cubic GaAs in F-43m, no. 216, substitutional Si on the Ga site at the As-core 30° Shockley partial, Burgers vector 1/6⟨112⟩, line along ⟨110⟩, glide plane (111), core structure: glide set, with its core atoms paired along the line, one defect per 16.0 Å of line by r²SCAN (remark: not checked against measurements; includes the potential of a charged line, which depends on the cell) => charge transition level ε(+1/-1) at the dislocation core, relative to the bulk VBM 0.42 eV
amorphous InGaZnO4, In atom (with a share of the trapped electrons; neighbours O at 2.12, 2.13, 2.21 and 2.27 Å; nearest metal In at 2.83 Å; 1.78 Å from the defect) at an O vacancy holding one H (charge -1; as H on metal; the missing O was bonded to 3 In and 1 Ga; nearest metals In at 1.6 Å, In at 1.8 Å, In at 2.2 Å, Zn at 3.5 Å and Ga at 3.6 Å) by LAK on r2SCAN geometries (remark: such values missed their lab check, which had only other elements; a learned potential made the glass; metals trap two of the electrons, and in HSE06 such forms are almost never as stable as charge +1) => C_Q(¹¹⁵In) -123 MHz, quadrupole asymmetry parameter η 0.64
CH3CH(CH3)NCCH2 adsorbate on CoSi2(111), Si-terminated by RPBE//rev-vdW-DF2 (remark: the same calculation in rev-vdW-DF2 missed its lab check) => adsorption energy E_ads (negative = bound) -1.19 eV, formation energy w.r.t. CH4(g) + NH3(g) + H2(g) 5.59 eV
amorphous Si3N4 film surface (4.3 NH2/nm² and 4.3 NH/nm²) against amorphous SiO2 film surface (4.1 OH/nm²), initial uptake of tricarbonyl(trimethylenemethane)ruthenium after the inhibitor (dimethylamino)trimethylsilane (100 Pa; a full layer wherever it stays), precursor partial pressure 10 Pa by transition-state theory on rev-vdW-DF2//r2SCAN+rVV10 (no better than guessing on published processes) (remark: this method missed its lab check on sticking probabilities; first steps on ideal surfaces, not a film's selectivity; one patch of a glass that a learned potential made; the limits are for a further step that takes 1 s or no time; the reference surface relaxed to a lower form; the slab has a lower form; this approach missed its lab check on selectivity; uptake on SiO2 is rough) => lower bound of log10 of the Si3N4-to-SiO2 uptake-rate ratio at 150 °C 21.5, lower bound of log10 of the Si3N4-to-SiO2 uptake-rate ratio at 250 °C 16.3, upper bound of the log10 uptake-rate ratio of Si3N4 to SiO2 at 150 °C 31.9, upper bound of the log10 uptake-rate ratio of Si3N4 to SiO2 at 250 °C 27.3
2H-WSe2 in P63/mmc, As on W's site by HSE06 => shortest As–Se bond length, q = 0 2.49 Å, displacement of As from the lattice site in charge state 0 0.58 Å, shortest As–Se bond length, q = -1 2.50 Å, displacement of As from the lattice site in charge state -1 0.59 Å
gas-phase reaction B(CF3)Cl2 → BCl2 + CF3 by a collision-limit estimate on ωB97M-V//PBE0-D3(BJ) (remark: not checked against measurements) => log10 of the upper-bound first-order rate constant (s⁻¹) in the high-pressure limit at 200 °C -28.6, log10 of the upper-bound first-order rate constant (s⁻¹) in the high-pressure limit at 300 °C -20.4, log10 of the upper-bound first-order rate constant (s⁻¹) in the high-pressure limit at 400 °C -14.6
W in place of one Si atom 0.6 Å below the Si-terminated hexagonal MoSi2(10-11) surface by BEEF-vdW on rescaled rev-vdW-DF2 geometries (remark: the same calculation in rev-vdW-DF2 missed its lab check on pure metals) => formation energy of substitutional W on the Si site (referenced to the elemental solids) 2.10 eV, segregation energy ΔE_seg referenced to a like site 4.5 Å beneath the surface (negative values favour this site) -0.41 eV
bare W(110), reaction [C2H5S]* + Mo(CO)6 → [C2H5S]Mo(CO)5* + CO at a full inhibitor layer of ethanethiol (bound by EtSH → C2H5S* + ½ H2; 6.1 per nm²), less one molecule per cell,, 1.48 nm² cell, gas at 10 Pa by transition-state theory on optB88-vdW//r2SCAN+rVV10 (remark: not checked against measurements; an unconfirmed saddle; other bonds change too; with estimated vibrations) => lg(r_net / s⁻¹) per site, competing pathways excluded, T = 150 °C -5.6, lg(r_net / s⁻¹) per site, competing pathways excluded, T = 250 °C -5.1, lg(r_net / s⁻¹) per site, competing pathways excluded, T = 350 °C -4.6
gas-phase reaction Hf(MeCp)(NMe2)3 → Hf(MeCp)(NMe2)2 + NMe2 by ωB97M-V//PBE0-D3(BJ) (remark: not checked against measurements) => reaction enthalpy for bond cleavage at 298 K 376.1 kJ/mol, ΔG (298 K, 1 bar) 316 kJ/mol, ΔG (500 K, 1 bar) 276 kJ/mol, ΔG (700 K, 1 bar) 236 kJ/mol
the reaction SiHI2* → SiI2* + H* on Cu(111) by harmonic transition-state theory on RPBE//rev-vdW-DF2 (remark: only an estimate, as no saddle converged; a reactant or product has no intact minimum) => log10 of the backward rate constant in site⁻¹ s⁻¹ at 300 °C and unit coverages 10.3
BPSG with an atomic ratio B:P:Si = 3:2:14 (modeled as Si28B6P4O75), one CH4 molecule, at the bottleneck of one simulation cell, in a ring of 5 Si, 1 B, 1 P and 7 O atoms, centered 1.93 Å from the nearest atom of the unperturbed glass, shortest contact H–O 2.10 Å by transition-state theory on r2SCAN+rVV10 (remark: not checked against measurements; the glass is a bond-switching model; uncertain by an order of magnitude or more; a real film may be far more permeable) => log10 P at 25 °C for that cell (dilute-gas permeability P in mol/(m·s·Pa)) -38.5, log10 P at 200 °C for that cell (dilute-gas permeability P in mol/(m·s·Pa)) -29.8, log10 P at 400 °C for that cell (dilute-gas permeability P in mol/(m·s·Pa)) -25.3, log10 P at 900 °C for that cell (dilute-gas permeability P in mol/(m·s·Pa)) -20.7
reaction Ni(acac)2* → Ni(acac)* + acac* on Si-terminated NiSi2(111), acac: acetylacetonate by harmonic transition-state theory on RPBE//rev-vdW-DF2 (remark: no saddle, and the path may rise further; the reactant is unbound in this method, so this means little) => log10 k_fwd (s⁻¹) at 200 °C 4.9, log10 k_fwd (s⁻¹) at 300 °C 5.9, log10 k_fwd (s⁻¹) at 400 °C 6.6
clean (100) surface of silicon with p(2×2) ordering of buckled dimers, surface Si atom (bonded to 3 Si, and to B of the adsorbate; 0.3 Å below the adsorbate-free surface's top heavy atom) beside reacted BCl3 (split into BCl2 (on Si) and Cl (on Si)), at a coverage of 0.85/nm² by PBEsol ΔSCF on r2SCAN+rVV10 geometries (remark: its lab check passed, but had no case like this; other products may be lower) => Si 2p3/2 binding energy (referenced to the vacuum level of the adsorbate-free surface, calibrated to one measured line) 104.44 eV, Si 2p3/2 CLS relative to the substrate component 0.10 eV
an isolated pair of neutral Ca and Sr atoms, lowest electronic state found, head-on collision, by centre-of-mass energy by scalar-relativistic CCSD(T) (remark: not checked against measurements) => minimum approach distance at an energy of 1000 eV 0.556 Å
second intermediate in the aqueous cleavage of the Si-O bond of Si(OH)3-OH by HF2⁻, 3 further explicit waters, etchant at 1 mol/L, associative path; at this point: adduct by B3LYP-D4/C-PCM => silicon–oxygen separation along the bond to the leaving group 1.816 Å, silicon–fluorine distance in the new bond 1.729 Å, angle between the newly formed bond and the leaving-group bond 179 deg
dissociative electron ionisation of an isolated SiH3(NC4H8) molecule into SiH3⁺, neutral NC4H8 and 2 outgoing electrons, ligand: pyrrolidino by ωB97M-V//ωB97X-D3(BJ) (remark: not checked against measurements) => thermochemical reaction threshold ΔE(0 K) 11.77 eV